Calculated properties

At the r2SCAN+rVV10 level, tetragonal molybdenum dioxide (100)/rhombohedral RbNdSe2 (10-14) shows a shortest distance across the interface of 2.43 Å and a potential step due to the interface dipole of 1.54 eV.
According to r2SCAN+rVV10, monoclinic CuAl (11-2)/cubic rubidium iodide (100) has a shortest distance across the interface of 2.63 Å and a potential step due to the interface dipole of 1.42 eV.
According to r2SCAN+rVV10, fcc platinum (111)/trigonal praseodymium oxysulfide (0001), fit 4 has a shortest distance across the interface of 2.11 Å and a potential step due to the interface dipole of 1.09 eV.
According to r2SCAN+rVV10, cubic carbon (110)/perovskite SrBiO3 (010), fit 2 has a shortest distance across the interface of 1.30 Å.
At the r2SCAN+rVV10 level, fcc aluminum (110)/cubic lanthanum oxide (110) shows a shortest distance across the interface of 1.80 Å and a potential step due to the interface dipole of 3.56 eV.
At the r2SCAN+rVV10 level, Fm-3m YSe(100) on F-43m TiPtSn(100) shows a shortest distance across the interface of 2.68 Å and a potential step due to the interface dipole of -1.18 eV.
At the r2SCAN+rVV10 level, P42/mnm CoGa3(111) on F-43m BN(111)B shows a shortest distance across the interface of 1.93 Å and a potential step due to the interface dipole of -0.487 eV.
According to r2SCAN+rVV10, cubic cobalt aluminide (111)/cubic zirconia (111) has a shortest distance across the interface of 1.85 Å and a potential step due to the interface dipole of 0.0534 eV.
According to r2SCAN+rVV10, cubic cobalt monosilicide (100)/trigonal CaCd2P2 (0001) has a shortest distance across the interface of 2.41 Å and a potential step due to the interface dipole of 0.875 eV.
According to r2SCAN+rVV10, fcc gold (111)/hexagonal copper aluminum oxide (10-10), fit 3 has a shortest distance across the interface of 2.56 Å and a potential step due to the interface dipole of 0.858 eV.
According to r2SCAN+rVV10, fcc gold (111)/rhombohedral copper gallium oxide (11-20), fit 3 has a shortest distance across the interface of 2.50 Å and a potential step due to the interface dipole of 0.626 eV.
At the r2SCAN+rVV10 level, tetragonal TaMoN (001)/cubic iron monosilicide (100) shows a shortest distance across the interface of 1.97 Å and a potential step due to the interface dipole of -1.84 eV.
According to r2SCAN+rVV10, fcc copper (100)/monoclinic tantalum oxynitride (100) has a shortest distance across the interface of 2.02 Å and a potential step due to the interface dipole of -0.564 eV.
At the r2SCAN+rVV10 level, hexagonal vanadium phosphide (10-10)/δ-NbN (100) shows a shortest distance across the interface of 2.48 Å and an interfacial contact potential of 1.70 eV.
At the r2SCAN+rVV10 level, Pm-3m YPt3(110) on Fm-3m YN(100) shows a shortest distance across the interface of 2.07 Å and a potential step due to the interface dipole of 1.32 eV.
According to r2SCAN+rVV10, cubic iridium (110)/rhombohedral copper aluminum oxide (01-12) has a shortest distance across the interface of 2.13 Å and a potential step due to the interface dipole of 0.873 eV.